We ran scalar-relativistic Hartree-Fock on the germanium–rhodium neutral-atom pair in isolation (lowest-lying state found, unrestricted orbitals) (remark: unlike r2SCAN's) and found that its net unpaired electron count at an internuclear distance of 0.6 Å is 3, its net unpaired electron count at an internuclear distance of 0.7 Å is 3, its net unpaired electron count at an internuclear distance of 0.8 Å is 3 and its net unpaired electron count at an internuclear distance of 1.1 Å is 3.